Calculated properties

ωB97M-V//ωB97X-D3(BJ) predicts that the gas-phase dissociation GeCl3(OtBu)⁺ → GeCl3⁺ + OtBu (remark: not checked against measurements; the ion is at best metastable) has a 0 K dissociation energy of 2.49 eV.

HSE06-D3//r2SCAN+rVV10 gives atomic O adsorbed on Si0.5Ge0.5(100)-(2×1), with one H on each dimer atom (coverage 0.82 per nm²) (remark: not checked against measurements; one random arrangement of the alloy; a bond of the surface opens) an electronic adsorption energy ΔE_ads, exothermic negative of -6.18 eV and an E(adsorbate/surface) − E(surface) − ½E(O₂) of -3.47 eV.